Calculated properties

Compound  Space group  System  Method  Computed minimum direct energy gap [eV]  experiment
CuAu-ordered AsGa₂P  -  -  RPBE  0.920  GaP0.5As0.5 (alloy, F-43m): smallest direct gap = 2.04 eV (polycrystal, 1e+17 carriers per cm³, 300 K, electroreflectance)
MoO₉W₂  P3̄m1, trigonal  (0001) plane strained biaxially by -0.75%  PBE  0.455  -